First-principles data

rocksalt ScS, magnesium substituting for scandium (Mg_Sc), on 1 of 16 sublattice sites; LDA (remark: doubtful: it includes the strain energy of another functional's geometry); energy of substitution: 1.73 eV
ordered Hf₀.₅Ti₀.₅N (R3̄m); r2SCAN; a-axis length: 3.119 angstrom; c-axis length: 15.12 angstrom
LaY₃PtCu₃ (Pmm2); vdW-DF2; near-Fermi-level density of states (DOS, window half-width ≈ 0.4 eV): 0.896 states/eV per atom; ΔE_mix vs. Pmm2 Y₄PtCu₃ and Pmm2 La₄PtCu₃: 12.67 meV per atom
FeCo₃Pd₂ (P3m1), (112̄0) slab, film 7.8 angstroms in thickness; EAM (force field); surface energy σ: 1.89 J m⁻²
GaBP₂ (Pmc2₁), mercury substituting for gallium (Hg_Ga), on 1 of 8 sublattice sites; PET-MAD-S 1.6 (machine-learned potential); energy of substitution: 1.92 eV
BaPdZn₂ (Cmcm), (001) slab, film 15.1 angstroms in thickness; LDA (remark: doubtful: it includes the strain energy of another functional's geometry); surface energy σ: 0.84 J m⁻²
Fr₂NaTlCl₆ (Fm3̄m), neutral thallium-on-francium antisite (Tl_Fr), calculated in a cell of 40 atoms; DD-PBE0 (remark: doubtful); computed widest band gap in the vicinity of the Fermi level: 4.505 eV
MgScPd₆ (P4/mmm), neutral magnesium-on-palladium antisite (Mg_Pd) (next to 8 Pd and 4 Sc), calculated in a cell of 32 atoms; r2SCAN; near-Fermi-level density of states (DOS, window half-width ≈ 0.4 eV): 0.659 states/eV per atom
24R-SiC, tungsten substituting for silicon (W_Si) (site 4 of 8), W doping level: 12.5%; r2SCAN (remark: doubtful); net spin magnetic moment per cell: 0.321 μB; max. atomic spin moment ms: 0.124 μB
Sc₄IrAl₃ (Pmmm), neutral iridium-on-scandium antisite (Ir_Sc) (next to 4 Al, 4 Ir and 6 Sc), 32-atom simulation cell, with respect to the elemental phases; PET-MAD-S 1.6 (machine-learned potential); energy of formation: 1.01 eV
ordered CdS₀.₂Se₀.₈ (I4̄m2); PET-MAD-S 1.6 (machine-learned potential); arithmetic mean of the Voigt and Reuss shear moduli: 15.34 GPa; Young's modulus (Voigt–Reuss–Hill average): 41.79 GPa; single-crystal elastic constant C11: 76.09 GPa; single-crystal elastic constant C12: 30.72 GPa; single-crystal elastic constant C13: 44.67 GPa; single-crystal elastic constant C33: 61.24 GPa
CsBrF₆ (R3̄m), (112̄0) slab, film 5.8 angstroms in thickness; HSE06; CBM depth below vacuum: 3.73 eV